Simulation summary

Calculations on ScRh2Si2 (space group Fmmm) with DFT-r2SCAN yield a density of states within about 0.4 eV of the Fermi energy of 0.404 states/eV per atom.
Calculations on Mg$_2$NbPd$_3$ (space group P4/mmm) with DFT-r2SCAN yield a density of states within about 0.4 eV of the Fermi energy of 0.425 states/eV per atom.
Calculations on Mn$_6$FeCoNi$_4$ (space group I4/mmm) with optB86b-vdW yield a density of states within about 0.4 eV of the Fermi energy of 0.957 states/eV per atom, a spin polarisation of the electronic states near the Fermi level of 7.03 % and a max. atomic spin moment m$_s$ of 3.370 μB.
With DFT-PBEsol, we obtain for Ti$_2$Al$_3$Ag$_3$ (space group Pm) (remark: doubtful: the cells may differ in a second way, such as a distortion that only some of them made, so their differences needn't come from the stated change) a density of states within about 0.4 eV of the Fermi energy of 0.574 states/eV per atom, an arithmetic mean of the Voigt and Reuss shear moduli of 45.95 GPa, an isotropic Young's modulus in the Voigt–Reuss–Hill (VRH) scheme of 122.0 GPa and an ω$_{max}$(Γ) of the simulation cell of 335.3 cm⁻¹.
Calculations on Ti4Ru4C3N (space group I4mm) with DFT-r2SCAN yield a density of states within about 0.4 eV of the Fermi energy of 0.517 states/eV per atom.
With DFT-PBEsol, we obtain for In$_2$Ge$_2$Te$_7$ (space group Fd$\bar{3}$m) a density of states within about 0.4 eV of the Fermi energy of 0.800 states/eV per atom.
With WC, we obtain for NbAg$_4$ (space group I4/m) a density of states within about 0.4 eV of the Fermi energy of 0.837 states/eV per atom.
With vdW-DF2, we obtain for Hf3Fe2Ni (space group P4/mmm) a density of states within about 0.4 eV of the Fermi energy of 0.843 states/eV per atom.